GaAs:Zr (F-43m, [Zr] = 1.4×10²¹ cm⁻³, 6.25% of the Ga sublattice), periodic charge-neutral doping, pristine r2SCAN lattice constants, SOC not included
functional: HSE06 on r2SCAN geometries
remark: not checked against measurements
band-center energy of the second-lowest Zr d level in the majority-spin conduction band, referenced to the VBM: 2.66 eV
E − E_V at the bottom of the second-lowest majority-spin Zr d conduction-band level: 2.64 eV
upper edge of the second-lowest majority-spin zirconium d level in the conduction band above the valence-band maximum: 2.71 eV
occupation of the second-lowest Zr-d state within the conduction band (majority-spin channel): 0.0 %
Zr-projected weight of the second-lowest majority-spin Zr d level within the conduction band: 33 %